free-standing (100) slab of antipolar orthorhombic (Pbca) Hf<sub>0.5</sub>Zr<sub>0.5</sub>O<sub>2</sub> with 2 cation layers, bare slab with cations ordered in alternating Hf and Zr planes, Miller indices for a 10.0 × 5.2 × 5.1 Å cell; HSE06 on r2SCAN+rVV10 geometries (remark: not checked against measurements; it may have no barrier to the lower form; only metastable); surface energy σ (mean of both faces): 1.7 J m-2; relative energy with the bulk monoclinic (P21/c) phase set to zero: 1440.6 meV per cation; magnitude of the vacuum potential step across the slab: 0.00 eV